Calculated properties

1. beta-Si3N4 (P63/m), La on Si's site, charge -1, La relaxed off the site, like an interstitial beside a vacancy: DFT (r2SCAN) interatomic distance between La and the closest of the nitrogen atoms neighboring it or its unrelaxed position 2.28 angstrom, stretching constant k(La–N) for the nearest N among atoms neighboring La or its starting site 7.9 eV/Å², d(La–N) for the 2nd–3rd closest N neighboring La or its starting site 2.39 angstrom, La–N stretching force constant for the 2nd to 3rd nearest N atoms among the neighbors of La and of its initial site 4.7 eV/Å², interatomic distance between La and the 4th nearest of the nitrogen atoms neighboring it or its starting position 2.51 angstrom, radial force constant for the 4th shortest La–N contact (counting N atoms neighbouring La or its unrelaxed site) 3.3 eV/Å²
2. gaseous GaMe3(CO), name: carbonyltrimethylgallium: r2SCAN-D4//ωB97X-D3(BJ) (remark: not checked against measurements) vertical IP 8.97 eV, adiabatic ionization energy 8.11 eV, EA (adiabatic) 0.66 eV, vertical detachment energy (VDE) of the anion 1.41 eV
3. indium gallium oxide (amorphous, 1 In per 1 Ga), O atom (bonded to 2 In and 1 Ga at 1.80 to 2.22 Å), melt-quench model no. 1, without defects: DFT (r2SCAN) (remark: such values missed their lab check; a learned potential made the glass) C_Q(¹⁷O) 3.86 MHz, quadrupolar asymmetry parameter ηQ 0.65
4. underdense amorphous InGaZnO4 of density 4.75 g/cm³, In atom (bonded to 4 O at 2.02 to 2.12 Å), melt-quench model no. 3, without defects: DFT (r2SCAN) (remark: such values missed their lab check, which had only other elements; a learned potential made the glass; the sign means little, as η is near 1) ¹¹⁵In quadrupolar coupling constant C_Q 266 MHz, quadrupolar asymmetry parameter ηQ 0.93
5. transition state of the gas-phase oxidative addition Rh(C2H4)Cp + NH3 → RhH(C2H4)(NH2)Cp, along the singlet reaction coordinate: ωB97X-D3(BJ) imaginary frequency magnitude 973 cm-1, net Hirshfeld charge on the first reactant moiety 0.15 e
6. wurtzite GaN (P63mc), vacancy of Ga next to interstitial H, in its lowest form at each charge: DD-r2SCAN (remark: the spin is unsure; not checked against measurements) (0/-1) thermodynamic transition level above the valence band edge 1.60 eV, pressure dependence of the (0/-1) level above EV, d(ET − EV)/dP -5 meV/GPa, pressure coefficient of EC − ε(0/-1) 43 meV/GPa
7. amorphous SiO2 with 4.1 OH per nm², reaction [CH3O3S]* + Hf(NMe2)4 → NMe2* + [CH3O3S]Hf(NMe2)3 (Hf(NMe2)4 = tetrakis(dimethylamido)hafnium) at a full inhibitor layer of methanesulfonic acid (bound by MeSO3H + OH* → CH3SO3* + H2O; 3.4 per nm²), 1.45 nm² cell: ωB97M-V//r2SCAN+rVV10 (remark: not checked against measurements; one patch of a glass that a learned potential made; the slab has a lower form) reaction energy to the adsorbed products, relative to the separated reactants -1.78 eV
8. cubic SrTiO3, C_Ti defect: DD-RSH-CAM (remark: the carriers may be the host's own; a charge may not be stable; a further charge may be stable) most positive stable charge state 4 e